We ran r2SCAN on Ba₂IrIn₆ (space group #164) and found that its average Bader volume of Ba is 27.9 Å^3, its average Bader volume of Ir is 27.9 Å^3 and its average Bader volume of In is 28.3 Å^3.